DFT results

crystal & space group & system & method & remark & result \\
\hline
KGaSe2 & I4/mcm & - & DFT-HSE06 & - & density 4.126 g/cm³; mean distance to the nearest neighbour 2.647 Å; lattice constant a 8.108 Å; lattice constant c 6.534 Å; mean distance from the Se site to its 2 nearest neighbours 2.441 Å \\
Al1 Ba1 Sc1 & I4/mmm & - & PET-OMAD-S (machine-learned potential) & without LO-TO splitting & highest zone-center phonon 247 cm⁻¹ \\
Bi1 Cd2 In1 O6 & R3 & - & DFT-PBEsol & without LO-TO splitting & highest zone-center phonon 593 cm⁻¹ \\
W2Cu & P-3m1 & - & HISS+SOC & without LO-TO splitting & highest zone-center phonon 205 cm⁻¹ \\
Ir1 O4 Pd1 & Cmmm & under biaxial strain of +0.75% in the (001) plane & MS2 & - & density of states within about 0.2 eV of the Fermi level 0.337 states/eV per atom; spin polarisation near the Fermi level -5.80 %; largest spin moment on one atom 0.593 μB \\
Al2 Bi1 Sb1 Te4 & P2/m & - & HSEsol & - & density of states within about 0.2 eV of the Fermi level 0.350 states/eV per atom \\
O4 Si1 Sn1 & Pmmm & - & DFT-HSE06 & - & density 5.842 g/cm³; mean distance to the nearest neighbour 1.869 Å; lattice constant a 2.931 Å; lattice constant b 6.337 Å; lattice constant c 6.452 Å; mean distance from the Si site to its 6 nearest neighbours 1.878 Å \\
As4 Ga1 In5 Sb2 & C222 & - & HISS & - & hole mass (harmonic mean over directions) 0.091 m_e \\